* ZrTiSi<sub>2</sub>O<sub>8</sub> (space group I-4m2, no. 119): PET-MAD-S 1.6+D3(BJ) (machine-learned potential) E<sub>mix</sub> (ref. ZrSiO<sub>4</sub> and TiSiO<sub>4</sub>, both I41/amd) 23.63 meV per atom